crystal	system	functional	remark	result
aqueous-phase silicon–nitrogen bond hydrolysis assisted by NH₃ in silicon nitride modeled as the Si(NHSiH₃)₂(OH)-NHSiH₃ cluster	associative pathway, 3 additional explicit waters, etchant concentration 1 mol/L	LC-ωPBE-D3(BJ)/SMD//B3LYP-D4	this method missed its lab check	relative free energy ΔG of the adduct INT3 at 25 °C with the separated reactants as reference 40.2 kJ/mol; relative Gibbs energy of the post-reaction complex (25 °C, separated reactants as zero) -8.9 kJ/mol
the aqueous cleavage of the Si-N bond of Si(OH)-NH at a corner of the cage Si4(NH)6, whose other corners bear H (a cluster model of silicon nitride) by water (helped by H3PO4)	3 further explicit waters, etchant at 1 mol/L, associative path	LC-ωPBE-D3(BJ)/SMD//B3LYP-D4	this method missed its lab check	relative free energy ΔG of the adduct INT3 at 25 °C with the separated reactants as reference -25.0 kJ/mol; free energy of TS4 (2 hydrogen transfers) relative to the isolated reactants at 25 °C -26.7 kJ/mol; ΔG for forming the fourth intermediate, an adduct, from the isolated reactants at 25 °C -36.2 kJ/mol; free energy of intermediate 5 (adduct) at 25 °C with respect to the separated reactants -25.0 kJ/mol; relative Gibbs energy of the post-reaction complex (25 °C, separated reactants as zero) -115.9 kJ/mol
the aqueous cleavage of the In-O bond of In(OH)2(H2O)-OZn(OH)(H2O)2 (a cluster model of an oxide of In, Ga, Zn or Sn, such as IGZO or ITO) by H2O2 (keeping its O-O bond)	3 further explicit waters, etchant at 1 mol/L, a path on which the metal first binds the new group	PBE0-D3(BJ)/SMD//B3LYP-D4	this method missed its lab check; includes the metal's uptake of water; the metal may hold too few waters; forms with a further bridge, which can be much lower, were left out	free energy of intermediate 3 with respect to the isolated reactants at 25 °C (bond not yet cleaved, metal bearing a new group other than water) 16.5 kJ/mol; ΔG(TS4) vs. separated reactants (In–O cleavage, 25 °C) 29.5 kJ/mol; relative Gibbs energy of the post-reaction complex (25 °C, separated reactants as zero) 10.4 kJ/mol
aqueous cleavage of the In-O bond of In(OH)2(H2O)-OZn(OH)(H2O)2 (a cluster model of an oxide of In, Ga, Zn or Sn, such as IGZO or ITO) by HF2⁻	1 M etchant, 3 more waters treated explicitly, bond from the metal to the incoming group forms first	LC-ωPBE-D3(BJ)/SMD//B3LYP-D4	this method missed its lab check; includes the metal's uptake of water; the metal may hold too few waters; forms with a further bridge, which can be much lower, were left out	free energy of intermediate 3 with respect to the isolated reactants at 25 °C (bond not yet cleaved, metal bearing a new group other than water) -14.4 kJ/mol; ΔG(TS4) vs. separated reactants (In–O cleavage, 25 °C) -10.1 kJ/mol; relative Gibbs energy of the post-reaction complex (25 °C, separated reactants as zero) -16.0 kJ/mol